DFT (r2SCAN) gives the (111) surface of L12 IrMn₃ (Pm-3m, cubic) a WF of 4.66 eV.
DFT (r2SCAN) predicts that the (100) surface of Y-Ni-Zn compound Y₁₂Ni₆Zn (Im-3, cubic) has a WF of 3.10 eV.
hybrid DFT (HSE06) gives Y₂Mo₃O₁₂ (yttrium molybdenum oxide) (Pba2, orthorhombic) a magnetic moment per atom of 0.00 μB/atom.
r2SCAN+rVV10 predicts that the (10-10) surface of C40 TaSi2 (P6422) has a specific surface energy of 2.67 J/m2.